First-principles data

1. trigonal Pt<sub>3</sub>PdCo<sub>8</sub>Ni<sub>4</sub> (P3m1): DFT-r2SCAN (remark: doubtful: it includes the strain energy of another functional's geometry) energy of mixing ΔE<sub>mix</sub> (reference states: NiCo<sub>2</sub>Pd and NiCo<sub>2</sub>Pt, both in space group P3m1) -1.851 meV/atom